Computed values

At the r2SCAN+U+V (U and V by linear response) level, CuCdF4 (I4/mcm, #140) (element: Cu) shows a largest moment of an atom by r2SCAN+U+V of 0.81 μB.